monoclinic indium gallium aluminum nitride InGaAlN3 (Cm, #8), neutral missing nitrogen atom (VN) (next to 1 Ga and 3 In), 36-atom supercell, referenced to the pure elements by DFT (PBE) → formation energy 1.39 eV
Hf2Zr2C3N (R-3m), neutral C vacancy (next to 3 Hf and 3 Zr), 32-atom cell, from the pure elements by DFT (PBEsol) → formation energy 1.86 eV
Sb4Se3Te3 (P-1), neutral Te-on-Sb antisite (next to 2 Se and 4 Te), 30-atom cell, from the pure elements by PET-OMAD-S (machine-learned potential) → formation energy 0.61 eV
hexagonal titanium rhenium silicide TiReSi (P-62m, #189), neutral missing titanium atom (VTi), 27-atom supercell, referenced to the pure elements by DFT (r2SCAN) → formation energy 4.80 eV
cubic trigermanium tetranitride (I-43d, #220), neutral hydrogen at an interstitial site (H(i)), 28-site supercell, μ_Ge at the Ge-rich limit by PET-OMat-S (machine-learned potential) → formation energy 0.20 eV
monoclinic mercury zinc telluride Hg2ZnTe3 (C2, #5), neutral lithium at an interstitial site (Li(i)), 24-atom supercell, referenced to the pure elements by PET-OMAD-S (machine-learned potential) → formation energy -1.03 eV
C14 ZrAl2 (P63/mmc), neutral Zr vacancy, 36-atom cell, Al-rich by PET-OMAD-S (machine-learned potential) → formation energy 1.41 eV
trigonal magnesium cadmium zinc oxide MgCdZn2O4 (P3m1, #156), neutral hydrogen at an interstitial site (H(i)), 48-atom supercell, referenced to the pure elements by vdW-DF-cx (remark: doubtful: it includes the strain energy of another functional's geometry) → formation energy 0.45 eV
Ca2AuN (P21/m), neutral O interstitial, 32-atom cell, from the pure elements by DFT (r2SCAN) (remark: doubtful: it includes the strain energy of another functional's geometry) → formation energy -2.84 eV
delafossite CuAlO2 (R-3m), neutral Cu-on-Al antisite, under +0.8% of biaxial strain in the (0001) plane, 28-atom cell, from the pure elements by MACE-MPA-0 (machine-learned potential) → formation energy 6.40 eV
monoclinic KO3Cl (P21/m, #11), neutral missing potassium atom (VK), 40-atom supercell, referenced to the pure elements by DFT (PBEsol) → formation energy 5.42 eV
monoclinic tantalum tungsten sulfide TaWS4 (Cm, #8), neutral interstitial tantalum (Ta(i)), 36-atom supercell, referenced to the pure elements by optB88-vdW (remark: doubtful: it includes the strain energy of another functional's geometry) → formation energy -1.23 eV